compound, symmetry, system, theory, result, lab value
tetragonal strontium calcium lead sulfide SrCaPb₂S₆, "I-42m, No. 121", -, PBE+D3(BJ), calculated band gap 0.00 eV, -
Al4SeS3, Pm, -, DFT-PBEsol, calculated smallest direct gap 1.823 eV, -
tetragonal AlNbO₄ (aluminum orthoniobate), "P-4m2, No. 115", -, PW91, formation energy -2.66 eV per atom, -
orthorhombic platinum gold aluminum phosphide Pt₁₀AuAlP₂, "Pmmm, No. 47", biaxially strained by +1.5% in the (001) plane, DFT-PBE, "energy relative to the unstrained cell 3.806 meV/atom; mean in-plane stress, positive in tension 2.413 GPa", -
rhombohedral InGa₃P₂Sb₂, "R3m, No. 160", -, DFT (r2SCAN), formation energy -0.30 eV per atom, -
tetragonal BaHfSb₂S₂, "P4mm, No. 99", -, DFT (r2SCAN), density 6.686 g/cm³; mean distance to the nearest neighbour 2.795 Å; lattice constant a 4.113 Å; lattice constant c 9.152 Å; mean distance from the Ba site to its 5 nearest neighbours 3.086 Å, -
Ca4Mn6WO16, Fmm2, -, DFT (r2SCAN), "calculated gap between filled and empty bands at the mesh's k-points, which can be wider than the band gap (0 if under 0.1 eV) 0.47 eV", -
brookite titanium(IV) oxide, -, biaxially strained by +2.4% in the (001) plane, DFT-PBEsol, lattice constant a 5.254 Å; lattice constant b 9.405 Å; lattice constant c 5.318 Å; density 4.037 g/cm³; mean distance to the nearest neighbour 1.904 Å; shortest distance from O to its first shell of neighbours 1.880 Å, "TiO2 (oP24, Pbca): a = 9.19 Å (on the paper's own axes); unstrained TiO2 (brookite, Pbca): density = 4.11 g/cm³ (typical value for natural mineral)"
tetragonal Ni-Cu-Zn compound Ni₂CuZn₃, "P4/mmm, No. 123", "biaxially strained by +2% in the (110) plane, cell otherwise fixed", DFT-PBEsol, "density of states within about 0.2 eV of the Fermi level 0.364 states/eV per atom; energy relative to the unstrained cell 9.212 meV/atom; mean in-plane stress, positive in tension 6.162 GPa", -
ZrNI (zirconium nitride iodide), -, 2D sheet, GLLB-SC, calculated band gap 1.51 eV, -
rhombohedral nickel bromide NiBr₃, "R-3, No. 148", -, HSEsol, largest spin moment on one atom 1.245 μB, -
rutile plumbic oxide, -, -3% uniaxial deformation along [001], DFT-PBE, mean transverse strain 1.391 %, -